Simulation summary

| formula | space group | functional | volume [Å³ per atom] |
|---|---|---|---|
| Zr<sub>3</sub>N<sub>2</sub> (zirconium nitride) | Pnma, no. 62 | r2SCAN | 14.6 |
| Mn4Co4SbAs3 | P-43m | r2SCAN | 14.8 |